Nb4Ru (P-1), neutral H at an interstitial site, 35-atom simulation cell by DFT-PBEsol => density of states within about 0.4 eV of the Fermi level 0.751 states/eV per atom
MnPd6In (P4/mmm) by PBEsol+DMFT => largest lasting moment of a d shell in the paramagnet 4.111 μB, largest instantaneous moment of a d shell 4.194 μB
Mg3Al2Cd16Te21 (Cm), near configuration by hybrid DFT (HSE06) (remark: doubtful: it includes the strain energy of another functional's geometry) => interaction energy of the pair (negative for attraction) -0.380 eV
Ti2WMoTe8 (P-6m2), Cr at the W position, sublattice concentration 1/4 by hybrid DFT (HSE06) => net spin moment of the cell 0.034 μB, largest spin moment on one atom 3.147 μB
Hf4PdCu (110) surface (P4/mmm), film thickness 9.0 Å by DFT-PBEsol => density of states within about 0.2 eV of the Fermi level 0.933 states/eV per atom
Mg2Pd3Pb (C2/m) by rev-vdW-DF2 => density of states within about 0.4 eV of the Fermi level 0.381 states/eV per atom
Hg2GeSiAs4 (I-4), Ga at the Hg position (site 1 of 2), sublattice concentration 1/8 by PET-OMAD-S+D3(BJ) (machine-learned potential) => substitution energy -0.42 eV
Ni2ZnSn3Pb (Cm) by MACE-MPA-0 (machine-learned potential) => volume 20.9 Å³ per atom
Ta3NbP4 (100) surface (Imm2), film thickness 8.2 Å by hybrid DFT (HSE06) (remark: doubtful: it includes the strain energy of another functional's geometry) => surface energy 2.79 J/m²
NaSbSeS (P2/m) by optB88-vdW (remark: doubtful) => hole mass (harmonic mean over directions) 0.880 m_e
Ga2GeS (I-42d), (110) surface, 4.0 Å film by PBEsol+D3 (remark: doubtful: it includes the strain energy of another functional's geometry) => surface energy 0.67 J/m²
NaSr2RuO6 (P21/c), neutral Ru-on-Na antisite, 40-atom cell, from the pure elements by DFT (r2SCAN) => formation energy -1.94 eV
Fe2Al3Si (Fd-3m) by PBEsol+SOC => density of states within about 0.4 eV of the Fermi level 0.592 states/eV per atom
Zr4Te3Se (Pm) by mBEEF => calculated band gap 0.00 eV
Au3Bi3In2 (Pmmm) by DFT-PBEsol => calculated band gap 0.00 eV
InClBr2 (P1), ultrathin sheet, 1L by rVV10 => cleavage energy 0.22 J/m²
FeAl6Si2 (10-10) surface (P-62m), film thickness 5.8 Å by DFT (r2SCAN) => density of states within about 0.2 eV of the Fermi level 0.294 states/eV per atom, spin polarisation near the Fermi level 14.03 %, largest spin moment on one atom 1.698 μB
GeSi7 (P-4m2), Sn at the Ge position, sublattice concentration 1/4 by DFT (r2SCAN) => lattice constant a 3.890 Å, lattice constant c 10.98 Å, mean distance from the doped site to its 4 nearest neighbours 2.528 Å, change in volume per atom 1.546 %
Mg3HfTiMnN6 (C2) by HSE12 => hole mass (harmonic mean over directions) 0.501 m_e, largest spin moment on one atom 3.257 μB
Ni5Si, (010) film, about 11 Å thick, with Pt for the outermost Ni by hybrid DFT (HSE06) => calculated band gap 0.00 eV
LaNi6Cu6 (C2/m), Co at the Ni position (12-fold site), sublattice concentration 1/12 by HSEsol (remark: doubtful) => net spin moment of the cell 9.064 μB
Ta2W4Mo (Cm) by EAM (force field) => shear modulus (Hill average) 121.8 GPa, Young's modulus (Hill average) 316.7 GPa, Poisson's ratio (Hill average) 0.300, longitudinal speed of sound in a polycrystal 4.966 km/s, transverse speed of sound in a polycrystal 2.652 km/s, elastic Debye temperature 347.5 K
Ni2AuAgPb4 (P2/m) by DFT-PBEsol => volume 21.2 Å³ per atom
MnCu2Ga (P4/mmm), neutral Cu-on-Ga antisite defect, 32-atom cell, μi = μi(pure element) by r2SCAN+rVV10 => formation energy 0.64 eV
Cs2TlTiBr6 (I4/mmm), Se substituting for Br, 1 in 18 by DFT (r2SCAN) (remark: doubtful: it includes the strain energy of another functional's geometry) => substitution energy 0.44 eV
InSb3SeSTe4 (Pm) by r2SCAN+D3(BJ) (remark: doubtful) => mean electron effective mass 0.30 electron masses
Y4ON (F222) by optPBE-vdW => density of states within about 0.4 eV of the Fermi level 0.747 states/eV per atom
BaRh2Si9 (P-1), neutral H at an interstitial site, 48-atom simulation cell by DFT-PBEsol => calculated gap between filled and empty levels 0.000 eV
TaWMo3N5 (P3m1), Hf at the W position, sublattice concentration 1/4 by DFT (r2SCAN) (remark: doubtful) => substitution energy -3.58 eV
Sc2RhGeSi (C2/m) by MACE-MPA-0 (machine-learned potential) => formation energy -1.00 eV per atom
Ni3Sn2Sb (100) surface (Cmcm), film thickness 11.8 Å by HISS => density of states within about 0.2 eV of the Fermi level 0.426 states/eV per atom
MgAu6Zn5 (C2/m), neutral N at an interstitial site, 24-atom simulation cell by r2SCAN+D3(BJ) => density of states within about 0.4 eV of the Fermi level 0.235 states/eV per atom